First-principles data

[SevenNet-0 (machine-learned potential)] HfNaTe4Ti in Cm: Hill-averaged shear modulus GH = 6.31 GPa, Young's modulus (Voigt–Reuss–Hill average) = 16.97 GPa, Hill-averaged Poisson ratio = 0.344, longitudinal wave velocity of the polycrystalline aggregate = 2.151 km/s, aggregate shear-wave velocity VS = 1.048 km/s, Debye characteristic temperature from elastic data = 111.1 K
[SevenNet-0 (machine-learned potential)] F6GaTi in R-3: Hill-averaged shear modulus GH = 26.72 GPa, Young's modulus (Voigt–Reuss–Hill average) = 53.52 GPa, elastic constant C11 = 50.05 GPa, elastic constant C12 = -21.94 GPa, elastic constant C13 = 16.13 GPa, elastic constant C33 = 75.60 GPa
[SevenNet-l3i5 (machine-learned potential)] Cu6LuSe8 in Fm-3m: Hill-averaged shear modulus GH = 5.33 GPa, Young's modulus (Voigt–Reuss–Hill average) = 15.42 GPa, elastic constant C11 = 56.71 GPa, elastic constant C12 = 45.38 GPa, elastic constant C44 = 5.11 GPa, Hill-averaged Poisson ratio = 0.448
[r2SCAN meta-GGA] ScAgIn2 in Fm-3m: Hill-averaged shear modulus GH = 18.65 GPa, Young's modulus (Voigt–Reuss–Hill average) = 51.39 GPa, elastic constant C11 = 90.69 GPa, elastic constant C12 = 59.99 GPa, elastic constant C44 = 21.23 GPa, Hill-averaged Poisson ratio = 0.378
[GFN1-xTB (tight binding)] Nb8Pd in Fmmm: Hill-averaged shear modulus GH = 37.91 GPa, Young's modulus (Voigt–Reuss–Hill average) = 100.9 GPa, Hill-averaged Poisson ratio = 0.331, longitudinal wave velocity of the polycrystalline aggregate = 4.205 km/s, aggregate shear-wave velocity VS = 2.113 km/s, Debye characteristic temperature from elastic data = 266.9 K
[SevenNet-l3i5 (machine-learned potential)] Cs2CaSnO4 in P1: Hill-averaged shear modulus GH = 32.79 GPa, Young's modulus (Voigt–Reuss–Hill average) = 84.16 GPa, maximum zone-centre vibrational frequency of the computational cell = 506.9 cm^-1, ΔE relative to the P2/m configuration = 2.511 meV/atom, Hill-averaged Poisson ratio = 0.283, longitudinal wave velocity of the polycrystalline aggregate = 4.410 km/s
[PET-OMat-S (machine-learned potential)] Ni7PdPtRu3 in Fmmm: Hill-averaged shear modulus GH = 83.66 GPa, Young's modulus (Voigt–Reuss–Hill average) = 221.4 GPa, Hill-averaged Poisson ratio = 0.324, longitudinal wave velocity of the polycrystalline aggregate = 5.319 km/s, aggregate shear-wave velocity VS = 2.717 km/s, Debye characteristic temperature from elastic data = 391.5 K
[SevenNet-l3i5 (machine-learned potential)] CoTa in P4/mmm, fixed TaPd cell: Hill-averaged shear modulus GH = 17.70 GPa, Young's modulus (Voigt–Reuss–Hill average) = 50.03 GPa, elastic constant C11 = 139.3 GPa, elastic constant C12 = 61.92 GPa, elastic constant C13 = 83.54 GPa, elastic constant C33 = 134.7 GPa
[r2SCAN meta-GGA] GaO6ScW in P-31c: Hill-averaged shear modulus GH = 85.59 GPa, Young's modulus (Voigt–Reuss–Hill average) = 222.2 GPa, elastic constant C11 = 338.2 GPa, elastic constant C12 = 161.3 GPa, elastic constant C13 = 120.6 GPa
[DFT (PBEsol)] Ag3Cd2O6P in C2/m: Hill-averaged shear modulus GH = 32.44 GPa, Young's modulus (Voigt–Reuss–Hill average) = 89.72 GPa, Hill-averaged Poisson ratio = 0.383, longitudinal wave velocity of the polycrystalline aggregate = 4.912 km/s, aggregate shear-wave velocity VS = 2.141 km/s
[MACE-MPA-0 (machine-learned potential)] B2CdGeO6 in R-3: Hill-averaged shear modulus GH = 67.63 GPa, Young's modulus (Voigt–Reuss–Hill average) = 174.0 GPa, elastic constant C11 = 326.0 GPa, elastic constant C12 = 110.3 GPa, elastic constant C13 = 77.86 GPa, elastic constant C33 = 146.3 GPa
[PET-OMAD-S+D3(BJ) (machine-learned potential)] Al2Cd2Se3Te2 in P-3m1: Hill-averaged shear modulus GH = 19.15 GPa, Young's modulus (Voigt–Reuss–Hill average) = 50.38 GPa, elastic constant C11 = 78.86 GPa, elastic constant C12 = 34.92 GPa, elastic constant C13 = 27.19 GPa, elastic constant C33 = 73.51 GPa
[PET-OMat-S (machine-learned potential)] Au2CoFe4Pd in I4/mmm: Hill-averaged shear modulus GH = 52.19 GPa, Young's modulus (Voigt–Reuss–Hill average) = 139.3 GPa, elastic constant C11 = 178.0 GPa, elastic constant C12 = 119.9 GPa, elastic constant C13 = 118.1 GPa, elastic constant C33 = 194.0 GPa
[PET-OMAD-S (machine-learned potential)] AgCu3Ga5 in I-4m2: Hill-averaged shear modulus GH = 21.74 GPa, Young's modulus (Voigt–Reuss–Hill average) = 60.20 GPa, elastic constant C11 = 118.6 GPa, elastic constant C12 = 65.77 GPa, elastic constant C13 = 76.13 GPa, elastic constant C33 = 110.5 GPa
[MACE-MPA-0 (machine-learned potential)] Mn5Os in Amm2: Hill-averaged shear modulus GH = 84.69 GPa, Young's modulus (Voigt–Reuss–Hill average) = 222.8 GPa, Hill-averaged Poisson ratio = 0.315, longitudinal wave velocity of the polycrystalline aggregate = 5.323 km/s, aggregate shear-wave velocity VS = 2.766 km/s, Debye characteristic temperature from elastic data = 406.9 K
[MACE-MPA-0 (machine-learned potential)] LaFe2Sn in P63/mmc: Hill-averaged shear modulus GH = 31.31 GPa, Young's modulus (Voigt–Reuss–Hill average) = 81.53 GPa, elastic constant C11 = 158.7 GPa, elastic constant C12 = 80.65 GPa, elastic constant C13 = 28.56 GPa, elastic constant C33 = 81.78 GPa